DFT results

According to ωB97M-V/SMD//B3LYP-D4, the reaction in which aqueous acid, as H3O⁺, hydrolyzes the Hf–N bond of a Hf(OH)3-NH2 cluster mimicking an oxidized hafnium nitride surface (hydrolysis in 1 M etchant with 3 extra explicit solvent waters) (remark: this method missed its lab check; includes the metal's uptake of water; the metal may hold too few waters) has a ΔG_RC relative to isolated reactants (T = 25 °C) of -137.0 kJ/mol, a Gibbs free energy of activation for Hf–N bond cleavage at 25 °C relative to the separated reactants of -94.1 kJ/mol and a Gibbs free energy change from the separated reactants to the product complex at 25 °C of -149.6 kJ/mol.
At the PBE0-D3(BJ)/SMD//B3LYP-D4 level, Si(CH3)(OH)2–OSiH3 + H3PO4 (aqueous Si–O cleavage, low-k organosilicate cluster model) (1 additional explicit water molecule(s), etchant 1 mol/L, associative pathway) (remark: this method missed its lab check) shows a ΔG_RC relative to isolated reactants (T = 25 °C) of 6.0 kJ/mol, a ΔG_TS1 referenced to the separate reactants (Si–O bond making and H transfer, T = 25 °C) of 90.6 kJ/mol, a Gibbs free energy change for forming the intermediate adduct from the separated reactants at 25 °C of 62.2 kJ/mol, a ΔG‡(TS2) with respect to the separated reactants for Si–O bond scission at 25 °C of 65.0 kJ/mol and a Gibbs free energy change from the separated reactants to the product complex at 25 °C of 10.3 kJ/mol.
According to PBE0-D3(BJ)/SMD//B3LYP-D4, GeH3-H + H3O⁺(aq) (acid hydrolysis, Ge–H cleavage) (3 extra explicit H2O, [etchant] = 1 M, direct route, no adduct) (remark: this method missed its lab check) has a ΔG_RC relative to isolated reactants (T = 25 °C) of 29.3 kJ/mol, a Gibbs free energy of activation for Ge–O bond formation, Ge–H bond cleavage and 2 H transfers at 25 °C relative to the separated reactants of 139.3 kJ/mol and a Gibbs free energy change from the separated reactants to the product complex at 25 °C of 29.8 kJ/mol.
According to PBE0-D3(BJ)/SMD//B3LYP-D4, silicon–oxygen bond rupture by the combined action of HF and H3PO4 in water for the Si(CH3)(OH)2–OSiH3 cluster representing a low-k organosilicate (associative mechanism, 3 additional explicit waters, preformed etchant complex at 1 mol/L) (remark: this method missed its lab check) has a ΔG_RC relative to isolated reactants (T = 25 °C) of 12.8 kJ/mol.
According to LC-ωPBE-D3(BJ)/SMD//B3LYP-D4, the aqueous oxidation of the Ge-Ge bond of Ge(GeH3)3-GeH3 (a cluster model of germanium) by peracetic acid with HF (3 further explicit waters, etchant at 1 mol/L, its parts already together, one-step oxidation) (remark: this method missed its lab check) has a ΔG_RC relative to isolated reactants (T = 25 °C) of 11.6 kJ/mol, a Gibbs free energy of activation from the separated reactants, 2 × Ge–O formed, Ge–Ge and O–O broken, T = 25 °C of 177.0 kJ/mol and a Gibbs free energy change from the separated reactants to the product complex at 25 °C of -327.3 kJ/mol.
According to PBE0-D3(BJ)/SMD//B3LYP-D4, the aqueous cleavage of the Ge-Ge bond of GeH3-GeH3 (a cluster model of germanium) by HF2⁻ with NH4⁺ (3 more waters included explicitly, 1 mol dm⁻³ etchant with its components already associated, proceeds directly with no adduct) (remark: this method missed its lab check) has a ΔG_RC relative to isolated reactants (T = 25 °C) of 30.1 kJ/mol, a TS ΔG relative to infinitely separated reactants, Ge-F bond formation, Ge-Ge bond cleavage and H transfer, 25 °C of 152.9 kJ/mol and a Gibbs free energy change from the separated reactants to the product complex at 25 °C of 44.6 kJ/mol.
At the ωB97M-V/SMD//B3LYP-D4 level, Ge-Si bond breaking by HF(aq) in SiGe modeled as a Ge(OH)3-SiH3 cluster (with 3 extra explicit water molecules and 1 M etchant, via an associative route) (remark: this method missed its lab check) shows a ΔG_RC relative to isolated reactants (T = 25 °C) of 17.7 kJ/mol.
According to ωB97M-V/SMD//B3LYP-D4, the aqueous cleavage of the Si-C bond of Si(OSiH3)2(OH)-CH3 (a cluster model of a low-k organosilicate) by OH⁻ with N(CH3)4⁺ (3 further explicit waters, etchant at 1 mol/L, its parts already together, associative path) (remark: this method missed its lab check) has a ΔG_RC relative to isolated reactants (T = 25 °C) of -18.6 kJ/mol, a relative Gibbs energy of TS1 (Si-O formation, 25 °C, separated reactants taken as zero) of 48.6 kJ/mol, a Gibbs free energy change for forming the intermediate adduct from the separated reactants at 25 °C of 21.8 kJ/mol, a ΔG‡(TS2) with respect to the separated reactants for Si–C scission with H transfer at 25 °C of 120.5 kJ/mol and a Gibbs free energy change from the separated reactants to the product complex at 25 °C of -103.9 kJ/mol.
According to LC-ωPBE-D3(BJ)/SMD//B3LYP-D4, OH⁻ attack on Si(SiH3)3–Cl (molecular model of silicon after a halogen etch) in water with rupture of the Si–Cl bond (no added explicit water, 1 mol L⁻¹ etchant, direct reaction path bypassing any adduct) (remark: this method missed its lab check; with so few waters the separated reactants lie too high, so the etchant seems too reactive) has a ΔG_RC relative to isolated reactants (T = 25 °C) of 20.4 kJ/mol and a Gibbs free energy change from the separated reactants to the product complex at 25 °C of -118.0 kJ/mol.
At the r²SCAN-D4/SMD//B3LYP-D4 level, the aqueous oxidation of the Si-Si bond of Si(SiH3)(OH)2-SiH3 (a cluster model of silicon) by HO2⁻ (no further explicit waters, etchant at 1 mol/L, multistep oxidation) (remark: this method missed its lab check; with so few waters the separated reactants lie too high, so the etchant seems too reactive) shows a ΔG_RC relative to isolated reactants (T = 25 °C) of -41.0 kJ/mol, a ΔG_TS1 referenced to the separate reactants (Si–O bond making and H transfer, T = 25 °C) of -9.6 kJ/mol, a Gibbs free energy change for forming the intermediate adduct from the separated reactants at 25 °C of -43.8 kJ/mol, a free energy of the second transition state (formation of the Si-O bond with cleavage of the Si-Si and O-O bonds) with respect to the isolated reactants at 25 °C of -58.5 kJ/mol and a Gibbs free energy change from the separated reactants to the product complex at 25 °C of -576.5 kJ/mol.
At the ωB97M-V/C-PCM//B3LYP-D4 level, aqueous-phase rupture of the Si–N linkage in Si(CH3)3-NHSiH3, a cluster mimicking SiCN, by HF2⁻ in the presence of NH4⁺ (3 more waters included explicitly, 1 mol dm⁻³ etchant with its components already associated, proceeds directly with no adduct) (remark: this method missed its lab check) shows a ΔG_RC relative to isolated reactants (T = 25 °C) of 48.4 kJ/mol, an activation free energy with respect to the isolated reactants at 25 °C (Si–F formation with Si–N scission) of 82.3 kJ/mol and a Gibbs free energy change from the separated reactants to the product complex at 25 °C of 4.0 kJ/mol.
According to PBE0-D3(BJ)/SMD//B3LYP-D4, the oxidation of the Si-Si bond in the silicon cluster model Si(SiH3)F2-SiH3 by H2O2 in aqueous solution (2 extra explicit H2O, [etchant] = 1 M, multistep oxidation pathway) (remark: this method missed its lab check) has a ΔG_RC relative to isolated reactants (T = 25 °C) of 22.3 kJ/mol, a Gibbs free energy change for forming the intermediate adduct from the separated reactants at 25 °C of 42.6 kJ/mol, a relative free energy ΔG of transition state 2 (2 H transfers accompanying Si–O formation and rupture of Si–Si and O–O) at 25 °C with the separated reactants taken as zero of 61.3 kJ/mol and a Gibbs free energy change from the separated reactants to the product complex at 25 °C of -500.3 kJ/mol.
According to PBE0-D3(BJ)/SMD//B3LYP-D4, B–O bond scission by HF(aq) in the B(OH)2-OSi(OH)3 cluster model of borosilicate glass (with 6 extra explicit water molecules and 1 M etchant, via an associative route) (remark: this method missed its lab check) has a ΔG_RC relative to isolated reactants (T = 25 °C) of 4.5 kJ/mol, a ΔG_TS1 referenced to the separate reactants (B–F bond making and H transfer, T = 25 °C) of 43.5 kJ/mol, a Gibbs free energy at 25 °C of adduct intermediate Int1 referenced to the infinitely separated reactants of 11.3 kJ/mol, a relative free energy of the second transition structure (H transfer) at 25 °C, with the sum of the isolated reactants set to zero of 27.9 kJ/mol, a relative Gibbs energy of the adduct INT2 (25 °C, separated reactants as zero) of 27.4 kJ/mol and a ΔG(TS3, B–O cleavage) vs. separated reactants at 25 °C of 37.5 kJ/mol.
According to ωB97M-V/SMD//B3LYP-D4, the aqueous cleavage of the Nb-O bond of NbO(OH)2-ONbO(OH)2 (a cluster model of Nb2O5) by H3PO4 (3 further explicit waters, etchant at 1 mol/L, a path on which the metal first binds the new group) (remark: this method missed its lab check; includes the metal's uptake of water; the metal may hold too few waters; forms with a further bridge, which can be much lower, were left out) has a ΔG_RC relative to isolated reactants (T = 25 °C) of -26.0 kJ/mol, a relative Gibbs energy of TS1 (Nb-O formation, 25 °C, separated reactants taken as zero) of -19.5 kJ/mol, a G_rel of the intermediate after coordination of a new non-water ligand to the metal and before bond cleavage (25 °C, reference: separated reactants) of -62.5 kJ/mol, a ΔG‡(TS2) with respect to the separated reactants for Nb–O bond scission at 25 °C of -23.3 kJ/mol and a Gibbs free energy change from the separated reactants to the product complex at 25 °C of -39.8 kJ/mol.
According to ωB97M-V/C-PCM//B3LYP-D4, the aqueous cleavage of the Ge-O bond of Ge(OH)F2-OSiH3 (a cluster model of SiGe's oxide) by acid hydrolysis with H3O⁺ (3 further explicit waters, etchant at 1 mol/L, associative path) (remark: this method missed its lab check; probably too high, as the hydronium must stay beside the bond) has a ΔG_RC relative to isolated reactants (T = 25 °C) of 46.1 kJ/mol, a relative Gibbs energy of TS1 (Ge-O formation, 25 °C, separated reactants taken as zero) of 55.2 kJ/mol, a Gibbs free energy at 25 °C of adduct intermediate Int1 referenced to the infinitely separated reactants of 31.0 kJ/mol, a free energy of the second transition state (2 hydrogen transfers) with respect to the isolated reactants at 25 °C of 65.0 kJ/mol, a relative Gibbs energy of the adduct INT2 (25 °C, separated reactants as zero) of 49.1 kJ/mol and a TS3 free energy referenced to the free reactants (H transfer, 25 °C) of 44.2 kJ/mol.
At the r²SCAN-D4/SMD//B3LYP-D4 level, the aqueous hydrolysis of the germanium model compound Ge(OH)F2-GeH3 at the Ge-Ge bond (associative pathway in pure water, 3 extra explicit H2O) (remark: this method missed its lab check) shows a ΔG_RC relative to isolated reactants (T = 25 °C) of 16.8 kJ/mol, a ΔG_TS1 referenced to the separate reactants (Ge–O bond making and H transfer, T = 25 °C) of 44.9 kJ/mol, a Gibbs free energy at 25 °C of adduct intermediate Int1 referenced to the infinitely separated reactants of 17.1 kJ/mol, a ΔG(TS2, Ge–Ge cleavage) vs. separated reactants at 25 °C of 162.0 kJ/mol, a relative free energy of the bond-cleaved second intermediate bearing a new group on its center (25 °C, sum of isolated reactants set to zero) of 154.8 kJ/mol and a Gibbs free energy change from the separated reactants to the product complex at 25 °C of 16.0 kJ/mol.
At the ωB97M-V/C-PCM//B3LYP-D4 level, the aqueous cleavage of the Si-O bond of Si(OSiH3)F2-OSiH3 (a cluster model of SiO2) by acid hydrolysis with H3O⁺ (2 further explicit waters, etchant at 1 mol/L, associative path) (remark: this method missed its lab check; probably too high, as the hydronium must stay beside the bond) shows a ΔG_RC relative to isolated reactants (T = 25 °C) of 41.4 kJ/mol, a relative Gibbs energy of TS1 (Si-O formation, 25 °C, separated reactants taken as zero) of 90.3 kJ/mol, a Gibbs free energy at 25 °C of adduct intermediate Int1 referenced to the infinitely separated reactants of 88.9 kJ/mol, a relative free energy of the second transition structure (H transfer) at 25 °C, with the sum of the isolated reactants set to zero of 82.3 kJ/mol, a relative Gibbs energy of the adduct INT2 (25 °C, separated reactants as zero) of 77.1 kJ/mol and a Gibbs free energy of the third intermediate (adduct) relative to the separated reactants at 25 °C of 81.8 kJ/mol.
According to LC-ωPBE-D3(BJ)/SMD//B3LYP-D4, Si–O bond cleavage by aqueous H2PO4⁻ in the low-k organosilicate cluster model Si(CH3)(OH)2-OSi(OH)3 (with 3 extra explicit water molecules and 1 M etchant, via an associative route) (remark: this method missed its lab check) has a ΔG_RC relative to isolated reactants (T = 25 °C) of -11.9 kJ/mol, a relative Gibbs energy of TS1 (Si-O formation, 25 °C, separated reactants taken as zero) of 54.5 kJ/mol, a Gibbs free energy change for forming the intermediate adduct from the separated reactants at 25 °C of 51.4 kJ/mol, a ΔG‡ of the second TS (Si–O scission with H transfer, 25 °C) measured from the separated reactants of 67.2 kJ/mol and a Gibbs free energy change from the separated reactants to the product complex at 25 °C of -4.0 kJ/mol.
At the ωB97M-V/SMD//B3LYP-D4 level, the cleavage of the Zn–O bond of the Zn(OH)(H2O)2–OSn(OH)3 cluster by HF in aqueous solution (model of In, Ga, Zn or Sn oxide, e.g. IGZO or ITO) (3 additional explicit H₂O, etchant at 1 mol L⁻¹, path starting with binding of the new group at the metal center) (remark: this method missed its lab check; includes the metal's uptake of water; the metal may hold too few waters; forms with a further bridge, which can be much lower, were left out) shows a ΔG_RC relative to isolated reactants (T = 25 °C) of -112.4 kJ/mol, a relative Gibbs energy of TS1 (Zn-F formation, 25 °C, separated reactants taken as zero) of -99.5 kJ/mol, a G_rel of the intermediate after coordination of a new non-water ligand to the metal and before bond cleavage (25 °C, reference: separated reactants) of -121.9 kJ/mol, a ΔG‡(TS2) with respect to the separated reactants for Zn–O bond scission at 25 °C of -80.0 kJ/mol and a Gibbs free energy change from the separated reactants to the product complex at 25 °C of -98.6 kJ/mol.
According to LC-ωPBE-D3(BJ)/SMD//B3LYP-D4, the aqueous oxidation of the Si-Si bond of SiH-Si at a corner of a ten-atom cage cut from silicon and capped with H, as on a (111) face (a cluster model of silicon) by peracetic acid with HF (3 additional explicit water molecules, 1 M preassociated etchant, stepwise oxidation) (remark: this method missed its lab check) has a ΔG_RC relative to isolated reactants (T = 25 °C) of 17.1 kJ/mol, a Gibbs free energy change for forming the intermediate adduct from the separated reactants at 25 °C of 115.4 kJ/mol, a ΔG‡ of TS2 for Si–O formation with Si–Si cleavage, O–O cleavage and H transfer at 25 °C, measured from the separated reactants of 134.1 kJ/mol and a Gibbs free energy change from the separated reactants to the product complex at 25 °C of -439.4 kJ/mol.
According to ωB97M-V/SMD//B3LYP-D4, silicon–fluorine bond scission in Si(OH)3-F on reaction with OH⁻ under aqueous conditions (1 additional explicit water molecule(s), etchant 1 mol/L, associative pathway) (remark: this method missed its lab check; with so few waters the separated reactants lie too high, so the etchant seems too reactive) has a ΔG_RC relative to isolated reactants (T = 25 °C) of -39.9 kJ/mol, a ΔG_TS1 referenced to the separate reactants (Si–O bond making and H transfer, T = 25 °C) of 5.7 kJ/mol, a Gibbs free energy change for forming the intermediate adduct from the separated reactants at 25 °C of -49.8 kJ/mol, a ΔG‡(TS2) with respect to the separated reactants for Si–F bond scission at 25 °C of -38.4 kJ/mol and a Gibbs free energy change from the separated reactants to the product complex at 25 °C of -52.9 kJ/mol.
At the ωB97M-V/SMD//B3LYP-D4 level, Al–N bond cleavage in AlF2(H2O)-NHAl(OH)2(H2O) (a cluster model of AlN) by OH⁻ in aqueous solution (hydrolysis in 1 M etchant with 3 extra explicit solvent waters) (remark: this method missed its lab check; includes the metal's uptake of water; the metal may hold too few waters; forms with a further bridge, which can be much lower, were left out) shows a ΔG_RC relative to isolated reactants (T = 25 °C) of -55.6 kJ/mol, a Gibbs free energy of activation for Al–N bond cleavage at 25 °C relative to the separated reactants of -16.0 kJ/mol and a Gibbs free energy change from the separated reactants to the product complex at 25 °C of -94.0 kJ/mol.
At the ωB97M-V/SMD//B3LYP-D4 level, bond-breaking attack by aqueous HF, with H3O⁺ present, on the Y–O bond of the Y-silicate model cluster Y(OH)2(H2O)–OSi(OH)3 (explicit solvation by 3 extra waters, 1 molar etchant in preassociated form, bond from metal to entering group formed first) (remark: this method missed its lab check; includes the metal's uptake of water; the metal may hold too few waters; forms with a further bridge, which can be much lower, were left out) shows a ΔG_RC relative to isolated reactants (T = 25 °C) of -173.3 kJ/mol, a relative Gibbs energy of TS1 (Y-F formation, 25 °C, separated reactants taken as zero) of -148.4 kJ/mol, a G_rel of the intermediate after coordination of a new non-water ligand to the metal and before bond cleavage (25 °C, reference: separated reactants) of -184.6 kJ/mol, a ΔG‡(TS2) with respect to the separated reactants for Y–O bond scission at 25 °C of -138.4 kJ/mol and a Gibbs free energy change from the separated reactants to the product complex at 25 °C of -159.9 kJ/mol.
At the LC-ωPBE-D3(BJ)/SMD//B3LYP-D4 level, bond-breaking attack by aqueous HF, with H3O⁺ present, on the Sc–O bond of the Sc-silicate model cluster Sc(OH)2(H2O)–OSi(OH)3 (explicit solvation by 3 extra waters, 1 molar etchant in preassociated form, bond from metal to entering group formed first) (remark: this method missed its lab check; includes the metal's uptake of water; the metal may hold too few waters; forms with a further bridge, which can be much lower, were left out) shows a ΔG_RC relative to isolated reactants (T = 25 °C) of -121.7 kJ/mol, a relative Gibbs energy of TS1 (Sc-F formation, 25 °C, separated reactants taken as zero) of -89.9 kJ/mol, a free-energy difference at 25 °C (first intermediate, with the bond intact and a non-water entering group attached to the metal, minus separated reactants) of -145.4 kJ/mol, a free energy of the second transition state (2 hydrogen transfers) with respect to the isolated reactants at 25 °C of -108.3 kJ/mol, a Gibbs free energy of the second intermediate (bond intact, new non-water ligand on the metal) relative to the separated reactants at 25 °C of -118.9 kJ/mol and a ΔG(TS3, Sc–O cleavage) vs. separated reactants at 25 °C of -92.7 kJ/mol.
At the r²SCAN-D4/SMD//B3LYP-D4 level, Si-Si bond oxidation by CH3CO3H with HF in aqueous solution, SiH(OH)2-SiH3 cluster model of silicon (3 additional explicit water molecules, 1 M preassociated etchant, stepwise oxidation) (remark: this method missed its lab check) shows a ΔG_RC relative to isolated reactants (T = 25 °C) of 6.9 kJ/mol, a Gibbs free energy at 25 °C of adduct intermediate Int1 referenced to the infinitely separated reactants of 46.8 kJ/mol, a relative Gibbs energy of the adduct INT2 (25 °C, separated reactants as zero) of 27.6 kJ/mol, a Gibbs energy of the third transition state relative to the separated reactants (2 Si-O bonds form, Si-Si breaks and O-O breaks, 25 °C) of 26.0 kJ/mol and a Gibbs free energy change from the separated reactants to the product complex at 25 °C of -525.9 kJ/mol.
According to PBE0-D3(BJ)/SMD//B3LYP-D4, hydrolytic cleavage of the silicon–oxygen bond of the SiO2 model compound Si(OH)F2-OSiH3 by H2O in an aqueous medium (associative pathway in pure water, 4 extra explicit H2O) (remark: this method missed its lab check) has a ΔG_RC relative to isolated reactants (T = 25 °C) of 15.4 kJ/mol, a relative Gibbs energy of TS1 (Si-O formation, 25 °C, separated reactants taken as zero) of 34.9 kJ/mol, a Gibbs free energy at 25 °C of adduct intermediate Int1 referenced to the infinitely separated reactants of 22.0 kJ/mol, a relative free energy of the second transition structure (H transfer) at 25 °C, with the sum of the isolated reactants set to zero of 27.7 kJ/mol, a relative Gibbs energy of the adduct INT2 (25 °C, separated reactants as zero) of 18.9 kJ/mol and a TS3 free energy referenced to the free reactants (H transfer, 25 °C) of 42.4 kJ/mol.
According to ωB97M-V/SMD//B3LYP-D4, aqueous-phase rupture of the Si–N linkage in Si(CH2SiH3)(OH)2-NHSiH3, a cluster mimicking SiCN, by HF2⁻ in the presence of NH4⁺ (associative mechanism, 3 additional explicit waters, preformed etchant complex at 1 mol/L) (remark: this method missed its lab check) has a ΔG_RC relative to isolated reactants (T = 25 °C) of 14.6 kJ/mol, a relative Gibbs energy of TS1 (Si-F formation, 25 °C, separated reactants taken as zero) of 57.6 kJ/mol, a Gibbs free energy change for forming the intermediate adduct from the separated reactants at 25 °C of 7.1 kJ/mol, a ΔG‡(TS2) with respect to the separated reactants for Si–N bond scission at 25 °C of 10.0 kJ/mol and a Gibbs free energy change from the separated reactants to the product complex at 25 °C of -22.1 kJ/mol.
According to ωB97M-V/SMD//B3LYP-D4, the aqueous cleavage of the Si-H bond of SiH-H on an edge of a ten-atom cage cut from silicon and capped with H, as on a (100) face (a cluster model of silicon) by HF2⁻ with NH4⁺ (associative mechanism, 3 additional explicit waters, preformed etchant complex at 1 mol/L) (remark: this method missed its lab check) has a ΔG_RC relative to isolated reactants (T = 25 °C) of 34.9 kJ/mol, a G(TS1) − ΣG(isolated reactants) at 25 °C (Si–F bond formation and 2 H transfers) of 76.7 kJ/mol, a Gibbs free energy change for forming the intermediate adduct from the separated reactants at 25 °C of 61.4 kJ/mol, a ΔG‡ of TS2 (Si–H scission with H transfer, 25 °C) measured from the separated reactants of 84.2 kJ/mol and a Gibbs free energy change from the separated reactants to the product complex at 25 °C of -17.0 kJ/mol.
At the LC-ωPBE-D3(BJ)/SMD//B3LYP-D4 level, the H3PO4-mediated splitting of the In–O bond in the In(OH)2(H2O)-OSi(OH)3 cluster model of indium silicate in aqueous media (3 additional explicit H₂O, etchant at 1 mol L⁻¹, path starting with binding of the new group at the metal center) (remark: this method missed its lab check; includes the metal's uptake of water; the metal may hold too few waters; forms with a further bridge, which can be much lower, were left out) shows a ΔG_RC relative to isolated reactants (T = 25 °C) of -59.9 kJ/mol, a relative Gibbs energy of TS1 (In-O formation, 25 °C, separated reactants taken as zero) of -39.7 kJ/mol, a free-energy difference at 25 °C (first intermediate, with the bond intact and a non-water entering group attached to the metal, minus separated reactants) of -89.1 kJ/mol, a free energy of the second transition state (2 hydrogen transfers) with respect to the isolated reactants at 25 °C of -63.4 kJ/mol, a Gibbs free energy of the second intermediate (bond intact, new non-water ligand on the metal) relative to the separated reactants at 25 °C of -75.5 kJ/mol and a ΔG(TS3, In–O cleavage) vs. separated reactants at 25 °C of -38.3 kJ/mol.
According to ωB97M-V/SMD//B3LYP-D4, the aqueous cleavage of the Si-Si bond of Si(OH)2-Si on an edge of a ten-atom silicon cage capped with H, as on a (100) face (a cluster model of silicon), by HF with H3O⁺ (associative mechanism, 3 additional explicit waters, preformed etchant complex at 1 mol/L) (remark: this method missed its lab check) has a ΔG_RC relative to isolated reactants (T = 25 °C) of 25.1 kJ/mol, a G(TS1) − ΣG(isolated reactants) at 25 °C (Si–F bond formation and 2 H transfers) of 76.6 kJ/mol, a Gibbs free energy change for forming the intermediate adduct from the separated reactants at 25 °C of 63.9 kJ/mol, a ΔG(TS2) vs. separated reactants (Si–Si cleavage, 3 H transfers, 25 °C) of 80.5 kJ/mol and a Gibbs free energy change from the separated reactants to the product complex at 25 °C of -86.0 kJ/mol.
At the r²SCAN-D4/SMD//B3LYP-D4 level, the H3PO4-aided aqueous reaction of water with the SiGe model cluster GeH3-SiH3 that breaks the Ge–Si bond (3 extra explicit H2O, [etchant] = 1 M, direct route, no adduct) (remark: this method missed its lab check) shows a ΔG_RC relative to isolated reactants (T = 25 °C) of 28.8 kJ/mol, a Gibbs energy at 25 °C of the activated complex (formation of Ge–O, rupture of Ge–Si, 2 hydrogen transfers) taking the separated reactants as zero of 179.5 kJ/mol and a Gibbs free energy change from the separated reactants to the product complex at 25 °C of 31.0 kJ/mol.
According to PBE0-D3(BJ)/SMD//B3LYP-D4, the aqueous cleavage of the Si-C bond of SiF3-CH=CH2 (a cluster model of a low-k film, as made or after a plasma) by water (associative pathway in pure water, 3 extra explicit H2O) (remark: this method missed its lab check) has a ΔG_RC relative to isolated reactants (T = 25 °C) of 31.1 kJ/mol, a relative Gibbs energy of TS1 (Si-O formation, 25 °C, separated reactants taken as zero) of 34.5 kJ/mol, a Gibbs free energy at 25 °C of adduct intermediate Int1 referenced to the infinitely separated reactants of 22.1 kJ/mol, a relative free energy of the second transition structure (H transfer) at 25 °C, with the sum of the isolated reactants set to zero of 20.2 kJ/mol, a relative Gibbs energy of the adduct INT2 (25 °C, separated reactants as zero) of 19.5 kJ/mol and a Gibbs energy of the third transition state relative to the separated reactants (Si-O forms, Si-C breaks and 2 H transfers, 25 °C) of 109.2 kJ/mol.